First-principles data

- Er2Li3ScSe6 (C2/m, #12): r2SCAN average electron effective mass 0.54 m0
- Ga2Ni2Pd (P4/mbm, #127): r2SCAN computed bandgap energy 0.00 eV
- GeRuTi (Ima2, #46): r2SCAN titanium 3d density of states at the Fermi energy per eV per titanium atom 0.41, ruthenium 4d density of states at the Fermi energy per eV per ruthenium atom 0.37, germanium 4s density of states at the Fermi energy per eV per germanium atom 0.006, germanium 4p density of states at the Fermi energy per eV per germanium atom 0.080
- Na2NpSnS4 (P2/m): r2SCAN occupation n_6d per Np atom 2.3, occupation n_5f per Np atom 3.9, VBM-referenced center of mass of the occupied Np 5f partial DOS -1.45 eV, occupation n_5s per Sn atom 1.9, VBM-referenced center of mass of the occupied Sn 5s partial DOS -5.15 eV, occupation n_5p per Sn atom 1.6
- Al5GaRh6 (Cmmm, #65): r2SCAN volume-specific absorption cross-section σ_abs/V of a small sphere in H₂O (400–700 nm) 17 μm²/μm³, volume-specific absorption cross-section σ_abs/V of a small sphere in H₂O (700–1350 nm) 7.6 μm²/μm³
- N2TaU (Pnma, #62): r2SCAN average U Bader charge 1.90 e, average Ta Bader charge 1.57 e, average N Bader charge -1.73 e
- InSbSe (Cm): HSE06 computed min. direct gap 1.29 eV, computed electronic band gap Eg with SOC included 1.01 eV, computed smallest same-k valence-to-conduction gap with SOC 1.19 eV
- Mg6AgIn2 (P-62m): r2SCAN elastic shear modulus 21.3 GPa, E 55.7 GPa, transverse contraction ratio 0.31, ρ 4.13 g/cm^3, bulk modulus −V(∂P/∂V) 47.9 GPa, A^U 0.71
- CuIr2Mg8 (C2/m, #12): r2SCAN ρλ figure of merit along the worst transport axis 18.1 ×10⁻¹⁶ Ω m²
- MgH10As4O16 (P-1): r²SCAN+rVV10 DOS effective mass md* of the conduction band 0.50 m0, effective conduction band density of states (300 K) 9e+18 per cm³, gap to the next-higher conduction band 1.69 eV, effective mass (holes) 9.2 m0, density of states effective mass of holes 9.1 m0, effective density of states in the valence band at 300 K 6.9e+20 per cm³
- O4PbRb4 (P-1, #2): r2SCAN Pugh's ductility index (B/G) 2.70, longitudinal wave velocity 3.15 km/s, shear-wave speed cs 1.57 km/s, average sound velocity 1.76 km/s, Debye temperature TD 183 K, minimum lattice thermal conductivity κ_min 0.43 W/m-K
- Ba2Mg3Zn6 (Cmmm): r2SCAN R(450 nm) 62 %, R(550 nm) 65 %, R(633 nm) 67 %, R(650 nm) 67 %